DFT results

La2Mg3Ga2 (space group C2/m, no. 12) / r2SCAN / volume per atom: 26 Å3/atom
C14H10FNO2 (space group P21) / r2SCAN+rVV10 / volume per atom: 9 Å3/atom